{"formula": "beta-SiC", "case": "substitutional Sn impurity at the Si site, neutral", "xc": "PBEsol (partly with r2SCAN force constants) + T-matrix and Boltzmann transport", "remark": "the same calculation in r2SCAN missed its lab check; may not be converged in the phonon mesh; from a small supercell, whose images affect the defect strongly", "lattice thermal conductivity at 300 K (1e17 defects/cm³) [W/(m K)]": 478, "lattice thermal conductivity at 300 K (1e18 defects/cm³) [W/(m K)]": 447, "lattice thermal conductivity at 300 K (1e19 defects/cm³) [W/(m K)]": 353, "lattice thermal conductivity at 300 K (1e20 defects/cm³) [W/(m K)]": 194}